First-principles data

a-InGaZnO (In:Ga:Zn = 2:1:1), O atom (bonded to 2 In, 1 Ga and 1 Zn; 3.24 Å from the defect) at an O vacancy holding one H (charge +1; as H on metal; the missing O was bonded to 1 In, 2 Ga and 1 Zn; nearest metals Ga at 1.8 Å, Zn at 1.8 Å, In at 2.2 Å, Ga at 2.9 Å and In at 3.7 Å)
functional: DFT-r2SCAN
remark: not checked against measurements; a learned potential made the glass; without the cell's charged background, about 0.2 eV higher per unit of positive charge; with the core hole its sign may differ
initial-state oxygen 1s core-electron binding energy minus its mean value in the film without defects: 0.23 eV
defect-induced initial-state shift in the O 1s binding energy of the same atom: -0.27 eV

gaseous CoCp(CO)(NCMe), name: (acetonitrile)(carbonyl)(cyclopentadienyl)cobalt
functional: r2SCAN-D4//ωB97X-D3(BJ)
remark: not checked against measurements; the double hybrid and the other functionals disagree; a ground state's spin is unsure
vertical ionization energy: 5.97 eV
adiabatic IP: 5.92 eV

a-InGaZnO (In:Ga:Zn = 1:4:1), O atom (bonded to 3 Ga and 1 Zn; 2.97 Å from the defect) at an O vacancy (charge 0; the missing O was bonded to 2 Ga; nearest metals Ga at 1.7 Å, Ga at 1.7 Å, Zn at 2.7 Å, Ga at 2.9 Å and Zn at 3.1 Å)
functional: LAK on r2SCAN geometries
remark: such values missed their lab check; a learned potential made the glass
¹⁷O quadrupolar coupling constant C_Q: -2.72 MHz

OH-covered monoclinic HfO₂(-111) (2.3 terminal OH nm⁻², 2.3 bridging OH nm⁻²), band of the Hf-O stretch of OH bonded to Hf (one mode per cell) at the reacting site after the step (O)2HfCl2* + H2O → (O)2HfCl(OH)* + HCl (earlier: HfCl4 binds at O-H and loses Cl as HCl, then the grafted group loses Cl as HCl to another O-H), lateral cell size 1.3 nm²
functional: r2SCAN+rVV10
remark: the product may have lower forms
mean bond distance of the stretching bonds: 2.031 angstrom
longitudinal interatomic force constant (Cartesian IFC) of the bond: 13.0 eV/Å²

SiH2CH3 adsorbed on Si-terminated NiSi2(111) precovered with 5.2 CH3 per nm², 1.15 nm² cell
functional: rev-vdW-DF2
remark: this method missed its lab check on clean surfaces
ΔE_f (vs. CH₄(g), SiH₄(g), H₂(g)): -0.22 eV
ΔE_ads relative to the clean surface (positive = weaker adsorption): 0.27 eV

a-InGaZnO (In:Ga:Zn = 10:1:1), O atom (neighbours Ga at 1.82 Å (which has 4 O), In at 2.08 Å (4 O), In at 2.17 Å (5 O); 2.42 Å from the defect) at an O vacancy (charge +2; the missing O was bonded to 3 In and 1 Ga; nearest metals Ga at 2.2 Å, In at 2.3 Å, In at 2.8 Å and Ga at 3.9 Å)
functional: r2SCAN with half a core hole
remark: such values missed their lab check; a learned potential made the glass; includes a lasting rearrangement of the glass
O K-edge XANES onset shift (same atom, with defect minus without): -0.15 eV
E_centroid(with defect) − E_centroid(without defect) for the same atom's O K-edge absorption: -0.28 eV

single Pd adatom at an A step (with a square microfacet) of Cu(111)
functional: transition-state theory on r2SCAN+rVV10
remark: this method missed its lab check on barriers
per-path rate constant for interlayer hopping down the step at 25 °C: 0.017 s⁻¹
per-path rate constant for interlayer hopping down the step at 100 °C: 11 s⁻¹
per-path rate constant for interlayer hopping down the step at 250 °C: 18000 s⁻¹
per-path rate constant for interlayer hopping down the step at 400 °C: 1.1e+06 s⁻¹

hydroxylated h-La₂O₃(0001) with 10.0 OH nm⁻², surface O atom (bonded to H and 3 La; 0.2 Å below the adsorbate-free surface's top heavy atom) beside reacted SiHCl3 (split into Cl2HSi (on O) and Cl (on La)), adsorption density 0.83 nm⁻²
functional: r2SCAN on r2SCAN+rVV10 geometries
remark: one of several forms of this termination; the surface is metastable, as it has a lower form; other products may be lower
ground-state q_Bader(O): -1.35 e

an intermediate of the gas-phase ligand exchange Ti(N(CH3)2)4 + SiH2Cl2 → TiH(N(CH3)2)3 + SiHCl2N(CH3)2, singlet, with both the old and the new bonds
functional: ωB97X-D3(BJ)
S − S(separated reactants) at 298 K and 1 bar: -205.9 J/(mol K)
additional inter-reactant Ti–Si bond distance: 2.88 angstrom
order of the additional titanium-silicon bond between the two reacting species from Mayer analysis: 0.19
sum of Hirshfeld atomic charges Σq over the fragment from reactant 1: 0.27 e

a-InGaZnO (In:Ga:Zn = 2:1:2), non-defective cell, melt-quench realization 6
functional: HSE06 ΔSCF on r2SCAN geometries
remark: such values missed their lab check; a learned potential made the glass
change in the mean O 1s − In 3d binding energy difference relative to crystalline In₂O₃: 0.02 eV
change in the average O 1s − Ga 2p binding energy difference relative to crystalline β-Ga₂O₃: -0.36 eV
change in the mean O 1s − Zn 2p binding energy difference relative to crystalline ZnO: -0.28 eV

H-covered AlN(0001)-2×2 with N adatoms, neutral B atom on Al's site, 1.00 nm² cell
functional: rev-vdW-DF2//r2SCAN+rVV10
remark: r2SCAN+rVV10 missed its lab check
ΔE_seg, 5th atomic layer → covered outermost-layer site (< 0 if favourable): -0.89 eV

wurtzite GaN (P63mc), Hg on Ga's site, charge +1, spin 1, about Cs symmetry, nucleus: Ga with 4 N at 1.93 to 1.96 Å, 3.92 Å from the atom with the most spin, mean of 2 alike
functional: DFT-HSE06
remark: the isotropic part lacks core polarization
A_iso(⁶⁹Ga): -18.0 MHz
dipolar hyperfine coupling T(⁶⁹Ga) (A∥ = A_iso + 2T): 1.13 MHz

the gas-phase dissociative ionization e⁻ + SbCl2(OiPr) → SbCl2 + OiPr⁺ (rearranged) + 2 e⁻
functional: B2GP-PLYP-D3(BJ)//ωB97X-D3(BJ)
remark: not checked against measurements
thermodynamic energy threshold E_thr at 0 K: 8.87 eV

Ge dangling bond, two Ge and one Si backbonds, near the SiO₂/Si₀.₂₅Ge₀.₇₅(001) interface with relaxed Si₀.₂₅Ge₀.₇₅, 0.5 Å into the Si0.25Ge0.75 from interface 2, total charge 0, reaction: Ge• + HCl → Ge-Cl + H
functional: LC-ωPBE + transition-state theory with a kT/h prefactor
remark: one path at one site in one model; the released atom ends up bonded, not free; an end point may not be fully relaxed; more than one step, with one saddle converged; not checked against measurements
log10 of the ZPE-corrected reverse rate constant in s⁻¹ at 125 °C: -6.3
log10 of the ZPE-corrected reverse rate constant in s⁻¹ at 400 °C: 1.8

Ge dangling bond back-bonded to three O atoms near the GeO₂/Ge(001) interface, 3.7 Å into the amorphous GeO2 from interface 2, total charge 0, reaction: Ge-H + NH3 → Ge-NH2 + H2
functional: RPBE
remark: one path at one site in one model; the bonds that change differ from those named; more than one step, with one saddle converged; not checked against measurements
energy of the activated complex (ref. charge-neutral passivated site alone and free NH₃): 2.23 eV

a-GaZnO (Ga:Zn = 1:1), Ga atom (bonded to 4 O; 3.75 Å from the defect) at an O vacancy holding one H (charge -1; as H on metal; the missing O was bonded to 2 Ga and 1 Zn; nearest metals Zn at 1.7 Å, Ga at 1.7 Å, Ga at 2.1 Å, Zn at 3.4 Å and Ga at 3.5 Å)
functional: HSE06 on r2SCAN geometries
remark: such values missed their lab check; a learned potential made the glass; metals trap two of the electrons; the sign means little, as η is near 1
gallium-71 quadrupolar coupling C_Q: 21.7 MHz